{"compound": "orthorhombic CoRu5Ir6", "space_group": "Immm, orthorhombic", "system": "193Ir Mössbauer spectrum", "method": "r2SCAN", "mean isomer shift δ with respect to metallic iridium [mm/s]": 0.78}
{"compound": "tetragonal Ca2HfIr4Ge3", "space_group": "P-4m2, tetragonal", "system": "193Ir Mössbauer spectrum", "method": "r2SCAN", "mean isomer shift δ with respect to metallic iridium [mm/s]": 0.47}
{"compound": "Y3Ir8B6", "space_group": "Fmmm", "system": "193Ir Mössbauer spectrum", "method": "r2SCAN", "mean isomer shift δ with respect to metallic iridium [mm/s]": 0.09}
{"compound": "tetragonal NiIr3", "space_group": "P4/mmm, tetragonal", "system": "193Ir Mössbauer spectrum", "method": "r2SCAN", "mean isomer shift δ with respect to metallic iridium [mm/s]": 0.22}
{"compound": "tetragonal CaIr2Ge2", "space_group": "P4/nmm, tetragonal", "system": "193Ir Mössbauer spectrum", "method": "r2SCAN", "mean isomer shift δ with respect to metallic iridium [mm/s]": 0.22}
{"compound": "triclinic Sr7Ir4O19", "space_group": "P-1, triclinic", "system": "193Ir Mössbauer spectrum", "method": "r2SCAN", "mean isomer shift δ with respect to metallic iridium [mm/s]": 0.81}
{"compound": "orthorhombic Ca2Ir3Sn5", "space_group": "Cmc2_1, orthorhombic", "system": "193Ir Mössbauer spectrum", "method": "r2SCAN", "mean isomer shift δ with respect to metallic iridium [mm/s]": -0.01}
{"compound": "hexagonal YIr6Ge4", "space_group": "P-6m2, hexagonal", "system": "193Ir Mössbauer spectrum", "method": "r2SCAN", "mean isomer shift δ with respect to metallic iridium [mm/s]": -1.02}
{"compound": "tetragonal Ca2Ir3ZnAl4", "space_group": "P-4m2, tetragonal", "system": "193Ir Mössbauer spectrum", "method": "r2SCAN", "mean isomer shift δ with respect to metallic iridium [mm/s]": 1.50}
{"compound": "Ti5RuIr4", "space_group": "P4/mmm", "system": "193Ir Mössbauer spectrum", "method": "r2SCAN", "mean isomer shift δ with respect to metallic iridium [mm/s]": 1.44}
{"compound": "monoclinic Cr2Os3Ir3", "space_group": "Pm, monoclinic", "system": "193Ir Mössbauer spectrum", "method": "r2SCAN", "mean isomer shift δ with respect to metallic iridium [mm/s]": 0.87}
{"compound": "CaY3Ir8", "space_group": "R3m", "system": "193Ir Mössbauer spectrum", "method": "r2SCAN", "mean isomer shift δ with respect to metallic iridium [mm/s]": 1.11}
{"compound": "tetragonal Sc2Ir5SiB2", "space_group": "P4/mbm, tetragonal", "system": "193Ir Mössbauer spectrum", "method": "r2SCAN", "mean isomer shift δ with respect to metallic iridium [mm/s]": -0.08}
{"compound": "tetragonal Sc5Ir4Pd", "space_group": "P4/mmm, tetragonal", "system": "193Ir Mössbauer spectrum", "method": "r2SCAN", "mean isomer shift δ with respect to metallic iridium [mm/s]": 1.28}
{"compound": "tetragonal Ca2Ir3ZnGa4", "space_group": "P-4m2, tetragonal", "system": "193Ir Mössbauer spectrum", "method": "r2SCAN", "mean isomer shift δ with respect to metallic iridium [mm/s]": 0.90}
{"compound": "orthorhombic La2Ir5Cu5", "space_group": "Pmmm, orthorhombic", "system": "193Ir Mössbauer spectrum", "method": "r2SCAN", "mean isomer shift δ with respect to metallic iridium [mm/s]": 0.93}
{"compound": "tetragonal Ti2NiIr2CuGa2", "space_group": "P-4m2, tetragonal", "system": "193Ir Mössbauer spectrum", "method": "r2SCAN", "mean isomer shift δ with respect to metallic iridium [mm/s]": 0.99}
{"compound": "hexagonal YMgIr", "space_group": "P-62m, hexagonal", "system": "193Ir Mössbauer spectrum", "method": "r2SCAN", "mean isomer shift δ with respect to metallic iridium [mm/s]": 2.11}
{"compound": "Ba4TiIr2O10", "space_group": "Cmc21", "system": "193Ir Mössbauer spectrum", "method": "r2SCAN", "mean isomer shift δ with respect to metallic iridium [mm/s]": -0.79}
{"compound": "tetragonal Ir5In7", "space_group": "I4mm, tetragonal", "system": "193Ir Mössbauer spectrum", "method": "r2SCAN", "mean isomer shift δ with respect to metallic iridium [mm/s]": -0.58}
{"compound": "orthorhombic Ti5MnIr6", "space_group": "Immm, orthorhombic", "system": "193Ir Mössbauer spectrum", "method": "r2SCAN", "mean isomer shift δ with respect to metallic iridium [mm/s]": 1.15}
{"compound": "tetragonal Y2Ir3CuP4", "space_group": "P-4m2, tetragonal", "system": "193Ir Mössbauer spectrum", "method": "r2SCAN", "mean isomer shift δ with respect to metallic iridium [mm/s]": 0.33}
{"compound": "tetragonal TiMoIr6", "space_group": "P4/mmm, tetragonal", "system": "193Ir Mössbauer spectrum", "method": "r2SCAN", "mean isomer shift δ with respect to metallic iridium [mm/s]": 0.61}
{"compound": "Ca2Ir2Zn3Ga", "space_group": "Cm", "system": "193Ir Mössbauer spectrum", "method": "r2SCAN", "mean isomer shift δ with respect to metallic iridium [mm/s]": 0.86}